First-principles data

the Σ29 (730)[001] symmetric tilt grain boundary in bcc Fe was studied in DFT-r2SCAN (remark: r2SCAN probably overstates its magnetism), where its shortest Fe-Fe distance equals 2.35 Å.